DFT results

| formula | space group | case | method | surface energy per unit area [J m⁻²] |
|---|---|---|---|---|
| V5Si4 | P41212 | (101) surface | r2SCAN | 2.1 |
| Pd5AuIn3(0001) surface | P6_3/mcm | - | r2SCAN | 1.2 |